Calculated properties

crystal  space group  case  method  work function [eV]
PrAuSb2(100)  #129  terminated by PrAuSb2 over PrAuSb2  r2SCAN+rVV10  3.99
FePt5(010)  #65  terminated by 2 Pt over FePt  r2SCAN meta-GGA  5.36